Compound  Symmetry  Theory  Result
Hf3InRh4  C2/m  HISS  mean density of states in a window of roughly ±0.4 eV centred on EF 0.454 states/eV per atom
Ba3CrNb2O9  P-3m1  hybrid DFT (HSE06)  mean density of states in a window of roughly ±0.4 eV centred on EF 0.114 states/eV per atom; spin polarisation of the electronic states near the Fermi level -94.23 %; maximum local spin moment 2.508 μ_B
Ag7PdPt  P-6  DFT-PBEsol  mean density of states in a window of roughly ±0.4 eV centred on EF 0.352 states/eV per atom; ΔE_mix vs. P-62m Pd2Ag7 and P-62m Pt2Ag7 -0.614 meV/atom
AuHf4Ir  P4/mmm  rMS-RPBEl  mean density of states in a window of roughly ±0.4 eV centred on EF 0.569 states/eV per atom